Computed values

(11-20)-oriented CdZnSeTe surface (R3m, No. 160), 6.4 Å slab by HSE06@PBE → ionization potential 6.0 eV
AlMo (Cmmm), (100) surface, 9.9 Å film by PBEsol (remark: doubtful) → DOS near EF (about ±0.2 eV) 0.827 states/eV per atom
Mn2PdNi (P4/mmm) by PET-OMat-S (machine-learned potential) → V/N 14 Å³ per atom
wurtzite AlN (P63mc), (11-20) surface, 9.4 Å film by PBEsol (remark: doubtful: it includes the strain energy of another functional's geometry) → surface energy per unit area 2.4 J/m²
(11-20)-oriented InGaAlP3 surface (P3m1, No. 156), 7.9 Å slab by PBE (remark: doubtful: it includes the strain energy of another functional's geometry) → surface energy per unit area 0.7 J/m²
rhombohedral zinc indium sulfide (R3m, No. 160), Sn replacing In (6-fold site), doped with 12.5% tin by PBE+D3(BJ) (remark: doubtful: the moment doesn't fit the electron count, so bands are partly filled on this k-mesh) → calculated energy of the lowest unoccupied state relative to the highest occupied state 0.000 eV
CrMn2Se3 (Immm, No. 71) by PET-OMat-S (machine-learned potential) → V/N 19 Å³ per atom
Hf2TiNbN4 (Pmn21, No. 31), Na replacing Hf (site 2 of 2), doped with 25% sodium by PBE → cell length a 3.069 Å, b 10.72 Å, unit cell dimension c 5.329 Å, average distance from the dopant site to its 6 nearest neighbors 2.318 Å, relative change in mean atomic volume -0.002 %
BaMgGe, film with its surfaces parallel to the (100) planes, thickness of about 12 Å, with substitution of the outermost Mg by In by PBEsol → mean nearest-neighbor separation 2.998 Å, thickness between the outermost atoms 9.626 Å, distance from a substituent to the closest unsubstituted atom of the slab 2.783 Å
Hf5ZrAl2N2 (Cm, No. 8), neutral Hf monovacancy (site 2 of 5), simulation box of 30 atoms by PBEsol → DOS near EF (about ±0.4 eV) 0.547 states/eV per atom
(11-20)-oriented InGaS3 surface (R3c, No. 161), 12.7 Å slab by PBE0@PBE → ionization potential 7.7 eV
VSe (vanadium monoselenide) (P63/mmc, No. 194), (11-20) facet, 5.5 Å slab by PBEsol (remark: not the ground state) → calculated energy gap 0.0 eV
CaBi2 (Cmcm, No. 63) by revPBE+D3(BJ) (remark: doubtful) → DOS near EF (about ±0.2 eV) 0.389 states/eV per atom
LuFe2 (Fd-3m, No. 227), Cu replacing Fe, substituted fraction x = 1/16 by PBEsol → cell length a 7.034 Å, average distance from the dopant site to its 6 nearest neighbors 2.537 Å, relative change in mean atomic volume 1.037 %
(001)-oriented MnP-type platinum silicide surface, 11.8 Å slab by PBEsol → WF 4.8 eV [experimental value: PtSi (Pnma): work function = 5.4 eV (300 K)]
LaY3Al8 (P-4m2) by MS2 → DOS near EF (about ±0.4 eV) 0.496 states/eV per atom